We ran HSE06 at r2SCAN's lattice on Hᵢ–La(Al) in alpha-aluminum oxide in R3̄c, no. 167 (charge -1, C1 symmetry, local vibrational mode: the 3rd highest of 3) and found that its harmonic vibrational frequency (80-site supercell, single k-point) is 1209 cm⁻¹.

We ran RPBE at r2SCAN's lattice on Si(Hf)–Ca(Hf) in m-hafnia (charge -2, C1 symmetry, local vibrational mode: the 2nd highest of 2) (remark: its lab check passed, but had no case like this; the structure may be metastable in r2SCAN) and found that its ν_harm is 851 cm⁻¹.

When the band of the rock of CH3 bonded to N (the 3rd highest in wavenumber of 4 such; one mode per cell) at the reacting site after the step SiMe3(NMe2) → SiMe3* + NMe2* on bare AlN(10-10) (0.9 nm² cell) is calculated with r2SCAN+rVV10 (remark: the product may have lower forms), the ν̃_harm is 1099 cm⁻¹ and the harmonic frequency ω of the deuterated analog (D for H) is 842 cm⁻¹.

When a loss peak (mostly the O-H stretch of weakly hydrogen-bonded OH bonded to Si; the higher in wavenumber of 2 such) in the infrared difference spectrum (after less before, reacting groups only, field normal to the surface, 20 cm-1 line width) of the step O-MoCl4* + H2O → O-MoCl3(OH)* + HCl (earlier: MoCl5 binds at O-H and loses Cl as HCl) on hydroxylated α-cristobalite SiO₂(101) (single silanols, 4.9 OH/nm²) (cell covering 1.6 square nanometres) is calculated with r2SCAN+rVV10 (remark: such values missed their lab check in r2SCAN+rVV10; the product may have lower forms), the ν̃_harm is 3696 cm⁻¹.